Computed values

We ran LAK on r²SCAN geometries on a Ga atom (bonded to 5 O at 1.83 to 2.05 Å) in amorphous Ga2O3 (defect-free, quenched sample 4) (remark: such values missed their lab check; a learned potential made the glass) and found that its C_Q(⁷¹Ga) is 9.7 MHz.